First-principles data

| formula | space group | method | average electron effective mass [mₑ] |
|---|---|---|---|
| In2SrCl2Br2 | C2/m | rVV10 | 0.55 |
| Sc5AgSe8 | F-43m | r2SCAN | 0.64 |